1. ordered Ta₁.₅Nb₀.₅Ni(211) surface (Fd3̄m), spin-paired calculation: r²SCAN surface energy per unit area 2.46 J/m²
2. AgIn₈Ga₇Al₁₆O₄₈(101) surface (P1): r²SCAN surface energy per unit area 0.55 J/m²